Computed values

| Formula | Space group | System | Theory | Result |
|---|---|---|---|---|
| MnPd9Au2 | #123 | - | DFT-HSE06 | density of states within about 0.4 eV of the Fermi level 0.513 states/eV per atom; largest spin moment on one atom 4.454 μB |
| Pt2Te3 | #166 | Ga atom occupying a Pt lattice site (next to 6 Te), 6.25% Ga substitution | MS-B86bl | density of states within about 0.4 eV of the Fermi level 0.333 states/eV per atom |
| HfRhNi4 | #216 | Mn atom occupying a Rh lattice site, sublattice concentration 1/4 | DFT-r2SCAN | density of states within about 0.4 eV of the Fermi level 0.908 states/eV per atom; spin polarisation near the Fermi level -39.08 %; net spin moment of the cell 10.91 μB; largest spin moment on one atom 4.065 μB |
| WCoRh7 | Fmm2 | - | DFT-PBEsol | density of states within about 0.4 eV of the Fermi level 1.119 states/eV per atom; spin polarisation near the Fermi level -5.24 %; largest spin moment on one atom 0.814 μB |
| Ni3In | #194 | W atom occupying a Ni lattice site, sublattice concentration 1/18 | DFT-PBEsol | density of states within about 0.4 eV of the Fermi level 0.966 states/eV per atom; net spin moment of the cell 0.000 μB; largest spin moment on one atom 0.000 μB |
| Cr3WMo2C6 | #156 | - | TM | density of states within about 0.4 eV of the Fermi level 0.302 states/eV per atom |
| VRh6Al | #123 | Cu atom occupying a Rh lattice site (site 2 of 2), sublattice concentration 1/24 | DFT-PBEsol | density of states within about 0.4 eV of the Fermi level 0.825 states/eV per atom |
| Ag4Cu3Al | P3m1 | Cd substituting for Al, 1 in 4 | DFT-r2SCAN | density of states within about 0.4 eV of the Fermi level 0.275 states/eV per atom |